Calculated properties

## vacant O site near the interface of orthorhombic-phase Hf0.5Zr0.5O2(100) on amorphous SiO2, 1.8 Å into the orthorhombic Hf0.5Zr0.5O2 from interface 1, total charge +1, reaction: H in the O vacancy → the vacancy + H on a nearby anion
hybrid DFT (HSE06) results
remark: one path at one site in one model; not checked against measurements
activation energy of the forward reaction: 3.01 eV
E_TS − E_FS: 0.34 eV
reaction energy: 2.67 eV

## regular Si-O bond near the interface of nitrided SiO2 on 4H-SiC(11-20), 0.7 Å into the amorphous SiO2 from interface 1, total charge 0, reaction: Si-O + HF → Si-F + H-O
HISS results
remark: one path at one site in one model; an end point may not be fully relaxed; not checked against measurements
activation energy of the forward reaction: 1.18 eV

## a regular O atom near the interface of amorphous HfO2 on amorphous InGa3Zn2O8, 5.8 Å into the amorphous HfO2 from interface 1, total charge +1, reaction: O-H → H on another O, sought towards the channel's middle
hybrid DFT (HSE06) results
remark: one path at one site in one model; an end point may not be fully relaxed; the reactants have a lower arrangement; not checked against measurements
activation energy of the forward reaction: 0.37 eV
reaction energy: 0.05 eV

## near-interfacial V_O in an amorphous HfO2/Al2O3 bilayer, both layers amorphous, 5.0 Å into the amorphous Al2O3 from interface 1, total charge 0, reaction: the O vacancy + H2 → 2 H on its cations
HISS results
remark: one path at one site in one model; may include a change elsewhere in the stack; not checked against measurements
activation energy of the forward reaction: 0.32 eV
E_TS − E_FS: 3.66 eV
reaction energy: -3.35 eV

## V_N defect in the interface region of Al2O3 on GaN(0001), 4.1 Å into the GaN from interface 1, the Ga face, (0001), of GaN against Al2O3, total charge +1, reaction: the N vacancy + H2 → 2 H on its cations
DFT (r2SCAN) results
remark: one path at one site in one model; the H2 is bound to the site; not checked against measurements
activation energy of the forward reaction: 0.05 eV
E_TS − E_FS: 1.93 eV
reaction energy: -1.88 eV

## threefold-coordinated Ge with two Si and one Ge neighbours and an unpaired dangling bond, near SiO2 on relaxed Si0.25Ge0.75(001), 1.4 Å into the Si0.25Ge0.75 from interface 1, total charge 0, reaction: Ge• + HF → Ge-F + H
HISS results
remark: one path at one site in one model; the released atom ends up bonded, not free; not checked against measurements
activation energy of the forward reaction: 1.91 eV
E_TS − E_FS: 1.48 eV
reaction energy: 0.43 eV

## Si dangling bond (three O back bonds) near the SiO2/Si(001) interface (model 2), 2.6 Å into the amorphous SiO2 from interface 1, total charge 0, reaction: Si-H + H2O → Si-OH + H2
r²SCAN+rVV10 results
remark: one path at one site in one model; not checked against measurements
activation energy of the forward reaction: 1.78 eV

## defect-free In-O bonding site near the interface of an a-SiO2 film on a-InGaZnO4 (model 2), 0.2 Å into the amorphous SiO2 from interface 2, total charge 0, reaction: In-O + H2O → In-OH + H-O
hybrid DFT (HSE06) results
remark: one path at one site in one model; the bonds that change differ from those named; the reactants have a lower arrangement; not checked against measurements
activation energy of the forward reaction: 0.74 eV
reaction energy: 0.24 eV

## near-interface arsenic dangling bond (backed by two gallium atoms and one aluminum atom) in a stack of Al2O3 on arsenic-terminated GaAs(001), 1.0 Å into the GaAs from interface 2, the lower As-terminated (001) face of GaAs against Al2O3, total charge 0, reaction: As-H → bare As + H in a nearby bond
hybrid DFT (HSE06) results
remark: one path at one site in one model; the bonds that change differ from those named; not checked against measurements
activation energy of the forward reaction: 1.69 eV

## a regular O atom near the interface of amorphous HfO2 on amorphous In2O3, 6.5 Å into the amorphous In2O3 from interface 2, total charge +1, reaction: O-H → H on another O, sought towards the channel's middle
DFT (r2SCAN) results
remark: one path at one site in one model; may include a change elsewhere in the stack; a doubtful saddle; no saddle lies above both ends; not checked against measurements
activation energy of the forward reaction: 0.00 eV
E_TS − E_FS: 0.88 eV

## Si DB (Si_3 back-bonded) near SiO2/Si0.75Ge0.25(001), with Si0.75Ge0.25 strained to Si, 0.8 Å into the Si0.75Ge0.25 from interface 2, total charge 0, reaction: Si• + H2O → Si-OH + H
r²SCAN+rVV10 results
remark: one path at one site in one model; the bonds that change differ from those named; the released atom ends up bonded, not free; the reactants have a lower arrangement; not checked against measurements
activation energy of the forward reaction: 0.88 eV
reaction energy: -0.05 eV

## Si dangling bond with two Si and one O back bonds near the Si(001)/HfO2 interface, 0.4 Å into the Si from interface 1, the upper (001) face of Si against HfO2, total charge 0, reaction: Si• + H2 → Si-H + H
hybrid DFT (HSE06) results
remark: one path at one site in one model; the released atom ends up bonded, not free; an end point may not be fully relaxed; more than one step, with one saddle converged; this method missed its lab check
activation energy of the forward reaction: 0.76 eV

## dangling bond on a silicon atom with two nitrogen and one oxygen nearest neighbors, in the vicinity of the Si4O5N2/Si(001) interface, 1.9 Å into the amorphous Si4O5N2 from interface 1, total charge 0, reaction: Si• + HF → Si-F + H
r²SCAN+rVV10 results
remark: one path at one site in one model; the bonds that change differ from those named; the released atom ends up bonded, not free; may include a change elsewhere in the stack; not checked against measurements
activation energy of the forward reaction: 0.98 eV

## near-interfacial V_O center in the Al2O3 (amorphous)/β-Ga2O3(-201) stack, 1.1 Å into the β-Ga2O3 from interface 1, total charge 0, reaction: the O vacancy + H2 → 2 H on its cations
r²SCAN+rVV10 results
remark: one path at one site in one model; not checked against measurements
activation energy of the forward reaction: 0.24 eV
E_TS − E_FS: 1.30 eV
reaction energy: -1.06 eV

## Ga dangling bond back-bonded to three N atoms near the interface of SiO2 on the polar faces of GaN, 0.7 Å into the GaN from interface 1, the Ga face, (0001), of GaN against SiO2, total charge 0, reaction: Ga• + H2 → Ga-H + H
r²SCAN+rVV10 results
remark: one path at one site in one model; the released atom ends up bonded, not free; the reactants have a lower arrangement; not checked against measurements
activation energy of the forward reaction: 0.67 eV
reaction energy: 0.06 eV

## a Si dangling bond (backed by two Ge and one O) near the interface of HfO2/SiO2 on Si0.75Ge0.25(001) strained to Si, 0.4 Å into the Si0.75Ge0.25 from interface 4, the lower (001) face of Si0.75Ge0.25 against SiO2, total charge 0, reaction: Si-H + NH3 → Si-NH2 + H2
DFT (r2SCAN) results
remark: one path at one site in one model; not checked against measurements
activation energy of the forward reaction: 2.75 eV